Computed values

According to r²SCAN+rVV10, demicheleite-(Cl) (bismuth sulfide chloride) has a static relative permittivity of 36. At the r2SCAN level, zinc-blende silicon carbide (temperature: 300) shows a r2SCAN BTE lattice thermal conductivity along c at 300 K of 491.71 W/m·K. In experiments on it, the thermal conductivity is 5 W/(cm K) (β (cubic, 3C)).